Calculations on ordered Cd0.75Zn0.25S0.25Te0.75 (space group R3m) (biaxially strained by -3% in the (11-20) plane) with Stillinger-Weber (force field) yield a lowest zone-center optical phonon frequency (negative if imaginary) of 40.05 cm-1.
With r2SCAN+D3(BJ), we obtain for ordered InSeBr0.5I0.5 (space group Cm) a lowest zone-center optical phonon frequency (negative if imaginary) of 24.47 cm-1.
With r²SCAN, we obtain for Sn2CaAs (space group P4/mmm) (using the CaSn2Sb cell parameters) a lowest zone-center optical phonon frequency (negative if imaginary) of -49.47 cm-1.
Calculations on CuYOSe (space group P4/nmm) (5 GPa) with PET-OMat-S (machine-learned potential) yield a lowest zone-center optical phonon frequency (negative if imaginary) of 70.77 cm-1.
Calculations on BaCdMgTe3 (space group Cmcm) with r²SCAN yield a lowest zone-center optical phonon frequency (negative if imaginary) of 25.53 cm-1, an average ε∞ of 7.480 and a directionally averaged long-wavelength refractive index of 2.735.
Calculations on Li2SiSe3 (space group Cc) (using the Li2SiS3 cell parameters) with PBEsol yield a lowest zone-center optical phonon frequency (negative if imaginary) of 41.76 cm-1, an average ε∞ of 5.953 and a directionally averaged long-wavelength refractive index of 2.440.
With PET-OMAD-S (machine-learned potential), we obtain for CdSnSb2 (space group I-42d) a lowest zone-center optical phonon frequency (negative if imaginary) of 44.32 cm-1.
Calculations on ordered Hf1.5Ti0.5Rh (space group P4mm) with PBEsol yield a lowest zone-center optical phonon frequency (negative if imaginary) of 65.15 cm-1.
With r²SCAN, we obtain for ordered Cd0.8Zn0.2Se (space group I-4m2) a lowest zone-center optical phonon frequency (negative if imaginary) of 34.70 cm-1.
Calculations on L12 Al3Ti (space group Pm-3m) (biaxially strained by +0.5% in the (001) plane) with HSE06 yield a lowest zone-center optical phonon frequency (negative if imaginary) of 263.5 cm-1.
In experiments on AlN (P63mc), the thermal conductivity is 2.5 W/(cm K) (single crystal, 300 K, grown by sublimation). In experiments on unstrained AlN (P63mc), the thermal conductivity is 180 W/(m K) (substrate ceramic) and the thermal conductivity is 250 W/(m K) (ceramic). With r²SCAN, we obtain for AlN (space group F-43m) (-1.5% biaxial strain in the (001) plane) a lowest zone-center optical phonon frequency (negative if imaginary) of 676.6 cm-1, a direction-averaged lattice contribution to the thermal conductivity at room temperature of 341.5 W/(m·K), a lattice thermal conductivity perpendicular to the c axis at room temperature of 336.0 W/(m·K), a c-axis lattice thermal conductivity at room temperature of 352.6 W/(m·K) and an orientation-averaged phonon thermal conductivity at room temperature for isotopically pure material of 342.2 W/(m·K).
Calculations on Si-III (2 GPa) with PET-OMAD-S (machine-learned potential) yield a lowest zone-center optical phonon frequency (negative if imaginary) of 68.94 cm-1.
Calculations on GaAgZr4 (space group I422) (-1.6% axial strain in the [100] direction) with r²SCAN yield a lowest zone-center optical phonon frequency (negative if imaginary) of 97.86 cm-1.
With revPBE0, we obtain for RbKBr2 (space group Fm-3m) (on the lattice of RbKCl2) a lowest zone-center optical phonon frequency (negative if imaginary) of 94.45 cm-1.
With r²SCAN, we obtain for AlAgMg2Te4 (space group I-42m) a lowest zone-center optical phonon frequency (negative if imaginary) of 40.59 cm-1, an average ε∞ of 6.042, a directionally averaged long-wavelength refractive index of 2.458 and a double refraction (ne − no) of -0.048.
With GAM, we obtain for tetragonal GeAs a lowest zone-center optical phonon frequency (negative if imaginary) of 112.2 cm-1.
Calculations on rhombohedral BN (-1.5% axial strain in the [11-20] direction) with rev-vdW-DF2 yield a lowest zone-center optical phonon frequency (negative if imaginary) of 738.2 cm-1.
With PET-OMat-S (machine-learned potential), we obtain for Nb3TiTa2 (space group R-3m) a lowest zone-center optical phonon frequency (negative if imaginary) of 86.72 cm-1.
With r²SCAN, we obtain for SnCdNa2Te4 (space group I-4) a lowest zone-center optical phonon frequency (negative if imaginary) of 29.04 cm-1.
With PBEsol, we obtain for CrTa5 (space group C2/m) (-2% axial strain in the [001] direction) a lowest zone-center optical phonon frequency (negative if imaginary) of 102.8 cm-1.
With HSE06, we obtain for La2YO3 (space group P-3m1) (+2.4% biaxial strain in the (0001) plane, other dimensions held) a lowest zone-center optical phonon frequency (negative if imaginary) of 93.52 cm-1.
With SevenNet-l3i5 (machine-learned potential), we obtain for Mn3TaGe2C2 (space group P3m1) a lowest zone-center optical phonon frequency (negative if imaginary) of 59.77 cm-1.
Calculations on CoIn4 (space group I4/mmm) with PBEsol yield a lowest zone-center optical phonon frequency (negative if imaginary) of 15.71 cm-1.
Calculations on Ga2InP2As (space group I-4m2) (1 GPa) with r²SCAN yield a lowest zone-center optical phonon frequency (negative if imaginary) of 73.06 cm-1, a direction-averaged lattice contribution to the thermal conductivity at room temperature of 37.33 W/(m·K), a lattice thermal conductivity perpendicular to the c axis at room temperature of 40.62 W/(m·K) and an orientation-averaged phonon thermal conductivity at room temperature for isotopically pure material of 38.13 W/(m·K).